Simulation summary

amorphous Hf92Al8 oxynitride with 49% N
functional: r2SCAN+rVV10
remark: a learned potential made the glass
density ρ: 9.742 g/cm^3
E-modulus: 165 GPa
mean coordination of the cations: 5.78
average bond length: 2.119 Å
E_form: -2.68 eV atom⁻¹

amorphous S-Se-Ge (23 at.% Se and 14 at.% Ge, balance S)
functional: r2SCAN+rVV10
remark: a learned potential made the glass
density ρ: 2.827 g/cm^3
E-modulus: 11.5 GPa
mean coordination number ⟨r⟩: 2.28
average bond length: 2.207 Å
E_form: -0.0508 eV atom⁻¹